DFT results

Q: What does PBEsol on HSE06 geometries give for an O vacancy (charge 0; 0.9 Å into the Si from the interface; nearest its centre are Si at 1.3 Å, Si at 1.4 Å and O at 2.1 Å) in a stack of SiO2 on (001) silicon (model 2) (remark: atoms' shifts narrowly missed their lab check; one small model of the interface)?
A: The initial-state Si 2p binding-energy shift caused by the defect (one atom 1.3 Å from the defect's centre) is -0.37 eV, the initial-state Si 2p binding-energy shift caused by the defect (one atom 1.4 Å from the defect's centre) is -0.05 eV, the initial-state O 1s binding-energy shift caused by the defect (one atom 2.1 Å from the defect's centre) is 0.14 eV, the initial-state Si 2p binding-energy shift caused by the defect (one atom 3.0 Å from the defect's centre) is 0.10 eV, the initial-state Si 2p binding-energy shift caused by the defect (one atom 3.1 Å from the defect's centre) is 0.18 eV and the initial-state Si 2p binding-energy shift caused by the defect (one atom 3.2 Å from the defect's centre) is 0.09 eV.

Task: estimate the r2SCAN+rVV10//rev-vdW-DF2 result for the reaction Mo(CH2CHCHCH2)3(g) + 8 O2(g) → Mo(s) + CH2CHCHCH2(g) + 8 CO2(g) + 6 H2(g) (remark: this method missed its lab check, putting depositions too far uphill).
Answer: electronic reaction energy -31.27 eV, reaction free energy with each gas at 1 bar (200 °C) -35.74 eV, reaction free energy with each gas at 1 bar (300 °C) -36.49 eV and reaction free energy with each gas at 1 bar (400 °C) -37.25 eV

Task: estimate the transition-state theory on ωB97M-V//r2SCAN+rVV10 result for the reaction GeH4(g) + H* → GeH3* + H2(g) (exchange with a surface group; the molecule's Ge atom gives one of its own H atoms to the leaving group, and takes the surface's) at a surface Si atom on H-terminated Si(110) (1.25 nm² supercell) (remark: not checked against measurements).
Answer: log10 of the rate of crossing the barrier in s⁻¹ (from the gas at 1 Torr, per free site, 400 °C) -10.1, log10 of the rate of crossing the barrier in s⁻¹ (from the gas at 1 Torr, per free site, 600 °C) -6.5, log10 of the rate of crossing the barrier in s⁻¹ (from the gas at 1 Torr, per free site, 800 °C) -4.2 and log10 of the rate of crossing the barrier in s⁻¹ (from the gas at 1 Torr, per free site, 1000 °C) -2.5

Task: estimate the r2SCAN+rVV10 result for B-substituted wurtzite Al0.75Sc0.25N (4.17% cation-site substitution) (stress-free, one Al34Sc12B2N48 SQS, most favourable unconstrained ferroelectric reversal path identified in a cell of 48 f.u.).
Answer: volume per cation site (at the transition state) 22.38 Å³, c/a ratio (at the transition state) 1.529 and theoretical band gap (at the transition state) 3.1 eV

Q: What does r2SCAN give for an In atom (bonded to 5 O; to 6 O without the defect; 2.62 Å from the defect) at an O vacancy (charge 0; the missing O was bonded to 2 In and 2 Zn; nearest metals In at 1.4 Å, Zn at 1.8 Å, Zn at 2.6 Å, In at 2.6 Å and Zn at 3.1 Å) in amorphous In-Ga-Zn-O (In:Ga:Zn = 5:1:3) (remark: not checked against measurements; a learned potential made the glass; with the core hole its sign may differ)?
A: The initial-state In 1s binding-energy shift (relative to its element's mean in the defect-free film) is 0.22 eV and the initial-state In 1s binding-energy shift (relative to the same atom without the defect) is 0.11 eV.

Q: What does RPBE give for monoclinic hafnium oxide HfO2 in P21/c (tensile loading ∥ [10-1], lateral and shear stresses relaxed, baddeleyite structure, a < b < c, monoclinic angle β = 100°)?
A: The true tensile stress (at 1% tensile strain) is 1.78 GPa, the true tensile stress (at 2.5% tensile strain) is 4.41 GPa, the true tensile stress (at 3.8% tensile strain) is 6.50 GPa, the true tensile stress (at 4.4% tensile strain) is 7.48 GPa, the true tensile stress (at 5% tensile strain) is 8.49 GPa and the true tensile stress (at 5.6% tensile strain) is 8.95 GPa.

Task: estimate the harmonic transition-state theory on rev-vdW-DF2 result for the reaction Ru(PhEt)* + O* → Ru(cyclo[C(CHCH3)CHCHCHCHCH])* + OH* on Ru(10-11) (PhEt: ethylbenzene) (remark: this method missed its lab check on barriers; the barrier may be too low, as DFT didn't follow the whole path).
Answer: log10 of the forward rate constant in s⁻¹ (200 °C, per site at unit coverages) 0.9, log10 of the forward rate constant in s⁻¹ (300 °C, per site at unit coverages) 3.0, log10 of the forward rate constant in s⁻¹ (400 °C, per site at unit coverages) 4.5 and log10 of the backward rate constant in s⁻¹ (300 °C, per site at unit coverages) 0.6

Task: estimate the r2SCAN+rVV10 result for a shorted FeCAP made of (111)-oriented Pca21 Hf0.5Zr0.5O2 and Ru(0001) electrodes (4 cation planes thick, ordered alloy, hcp Ru strained to fit the film, abrupt single-domain model, polarization counted from cubic fluorite, planes counted from the interface that the polarization points away from) (remark: not checked against measurements).
Answer: mean cation Bader charge in cation plane 1 2.57 e, mean cation Bader charge in cation plane 2 2.67 e, mean cation Bader charge in cation plane 3 2.67 e and mean cation Bader charge in cation plane 4 2.51 e

Q: What does r2SCAN give for a freestanding [100]-oriented nanowire, 1.04 nm in diameter, of cubic cobalt silicide CoSi2 in Fm-3m (36 atoms/cell, cell formula Co12Si24)?
A: The share of the bulk's bonds lost in the ideal cut (bonds of up to 2.76 Å) is 21 % and the share of undercoordinated atoms in the ideal cut is 64 %.

Task: estimate the r2SCAN result for a Ga atom (bonded to 4 O; 3.95 Å from the defect) at an O vacancy holding two H (charge +2; as one H on metal and a hydroxyl; the missing O was bonded to 1 In, 1 Ga and 1 Zn; nearest metals Ga at 2.1 Å, Zn at 2.5 Å, In at 2.7 Å, Zn at 3.3 Å and Ga at 3.5 Å) in amorphous In-Ga-Zn-O (In:Ga:Zn = 1:3:6) (remark: not checked against measurements; a learned potential made the glass; without the cell's charged background, about 0.2 eV higher per unit of positive charge; with the core hole its sign may differ).
Answer: initial-state Ga 1s binding-energy shift (relative to its element's mean in the defect-free film) 0.22 eV and initial-state Ga 1s binding-energy shift (relative to the same atom without the defect) 0.31 eV

Q: What does scalar-relativistic ωB97M-V give for an isolated system of one neutral krypton atom and one neutral tungsten atom (head-on impact, CM-frame energies, lowest electronic state obtained) (remark: not checked against measurements)?
A: The distance of closest approach (at 300 eV) is 0.933 Å, the distance of closest approach (at 1000 eV) is 0.686 Å and the distance of closest approach (at 3000 eV) is 0.507 Å.

Task: estimate the r2SCAN result for Zr_{Si} in beta-Si3N4 (μ_tot(q = -1) = 1 μB, μ_tot(q = -2) = 0 μB) (remark: such energies were too low in their lab check).
Answer: vertical photoionization energy (electron release from charge -2) 1.96 eV and vertical emission energy if radiative (hole capture at charge -2) 3.03 eV